Calculated properties

Task: estimate the PBEsol result for ordered Ge0.5Si0.5O2(1 1 0) in No. 20 (15.0 Å film).
Answer: surface energy 0.96 J/m^2

Task: estimate the PBEsol result for ordered Hf0.25Ti0.75(1 0 0) in No. 44 (7.5 Å film).
Answer: surface energy 2.02 J/m^2

Task: estimate the PBE result for SnSi3CGe3(0 1 0) in No. 8 (7.7 Å film) (remark: doubtful: it includes the strain energy of another functional's geometry).
Answer: surface energy 1.01 J/m^2

Task: estimate the PBEsol result for the (10-10) surface of CaHgSb in P-62m (6.9 Å film).
Answer: surface energy 0.53 J/m^2

Q: What does LDA give for ordered MgSe0.75Te0.25(0 1 0) in No. 8 (6.5 Å film) (remark: doubtful: it includes the strain energy of another functional's geometry)?
A: The surface energy is 0.54 J/m^2.

Task: estimate the vdW-DF-cx result for PdNi5(0 0 1) in No. 10 (18.3 Å film) (remark: doubtful: it includes the strain energy of another functional's geometry).
Answer: surface energy 2.75 J/m^2

Task: estimate the PET-OMat-S (machine-learned potential) result for TaMn2(10-10) in No. 194 (4.1 Å film).
Answer: surface energy 3.08 J/m^2

Q: What does PBEsol give for ordered MgS0.5Te0.5(11-20) in No. 156 (8.6 Å film)?
A: The surface energy is 0.35 J/m^2.

Q: What does PBE give for CuInSSe(0 1 0) in No. 9 (4.0 Å film)?
A: The surface energy is 0.28 J/m^2.

Task: estimate the PBE result for Li4Mg2AuGa(11-20) in No. 160 (11.5 Å film).
Answer: surface energy 0.75 J/m^2

Task: estimate the PET-OMat-S (machine-learned potential) result for HgTe(1 0 0) in No. 119 (11.8 Å film).
Answer: surface energy 0.10 J/m^2

Task: estimate the MACE-MPA-0+D3(BJ) (machine-learned potential) result for the (11-20) surface of InGaN2 in R-3m (4.7 Å film).
Answer: surface energy 1.86 J/m^2